Simulation summary

tetragonal BeHgGeS4 (space group I-4, No. 82), lattice fixed to that of BeHgGeSe4
functional: HISS
lowest optical-branch frequency at the BZ center (negative for an imaginary mode): 47.83 cm^-1

orthorhombic TiPt4Al (space group Cmmm, No. 65), +3% equibiaxial strain in (001), other strain components zero
functional: PBEsol
density of electronic states g(E) within roughly 0.2 eV on either side of the Fermi level: 0.449 states/eV per atom
ΔE vs. the undeformed cell: 36.26 meV atom⁻¹
avg. in-plane stress (+ = tension): 11.98 GPa

monoclinic BiSbS2Te (space group Cm, No. 8)
functional: LDA
bulk modulus K: 46 GPa

TiAs2S6 (space group R3)
functional: r2SCAN+D3(BJ)
hole conductivity effective mass (directional harmonic mean): 1.427 m_0
highest Γ-point phonon frequency of the simulation cell: 413.1 cm^-1

rhombohedral AgCuF6 (space group R-3, No. 148), +2.4% equibiaxial strain in (11-20), other strain components zero
functional: SevenNet-0 (machine-learned potential)
lowest optical-branch frequency at the BZ center (negative for an imaginary mode): 20.93 cm^-1

tetragonal K3InBr4 (space group I4/mmm, No. 139), (001)-plane biaxial strain: +2.4%
functional: r²SCAN
calculated energy band gap: 2.9 eV

monoclinic CuPtAg4 (space group C2/m, No. 12)
functional: r²SCAN
atomic volume: 16 A^3/atom

monoclinic K4SnGeSe2Te2 (space group Pm, No. 6)
functional: r²SCAN
density ρ: 3.340 g/cm³
average nearest-neighbor distance: 2.889 angstrom
lattice parameter along the a axis: 9.061 angstrom
cell parameter along the b axis: 4.395 angstrom
lattice parameter c: 9.716 angstrom
cell angle beta (conventional cell): 102.1 deg

trigonal Al2PAs (space group P3m1, No. 156), ε = +3% along [0001], all other strain components zero
functional: EV93
calculated direct band gap: 2.407 eV

4H-germanium carbide
functional: M05
calculated direct band gap: 5.037 eV

Ca2BrCl7 (space group P1)
functional: PET-MAD-S 1.6 (machine-learned potential)
S-wave velocity of the polycrystalline material: 1.820 km/s
Debye characteristic temperature from elastic data: 201.4 K

SrBeSbH (space group P3m1)
functional: PBEsol
CBM effective mass: 0.56 m_0

trigonal Hf2Ti3ZrN6 (space group P-3m1, No. 164)
functional: HSE06
calculated energy band gap: 0.0 eV

cubic TiNiCuAl (space group F-43m, No. 216)
functional: MACE-MPA-0 (machine-learned potential)
vL (polycrystal): 6.088 km/s
S-wave velocity of the polycrystalline material: 3.100 km/s
Debye characteristic temperature from elastic data: 437.5 K

MgZn4Se5 (space group I-4)
functional: PBEsol
hole conductivity effective mass (directional harmonic mean): 0.268 m_0
modulus of rigidity (Hill average): 24.78 GPa
Young's modulus (Voigt–Reuss–Hill average): 65.47 GPa
elastic tensor component C11: 87.96 GPa
elastic tensor component C12: 43.93 GPa

Ni2CuGa (space group P4/mmm), +6.75% shear strain between [110] and [001]
functional: PET-OMat-S (machine-learned potential)
remark: without LO-TO splitting
highest optical phonon frequency at Γ: 287 cm^-1